As measured, CdSe (hexagonal, P63mc) has a band gap of 1.8 eV. When CdSe (space group R-3m) is calculated with B3LYP, the calculated smallest valence-to-conduction band gap at the same k-point is 1.907 eV.
We ran WC on an atomically thin sheet of B<sub>3</sub>GaN<sub>2</sub>P<sub>2</sub> (-1% uniaxial strain in its plane, at right angles to a shortest lattice vector) and found that its calculated smallest valence-to-conduction band gap at the same k-point is 2.243 eV.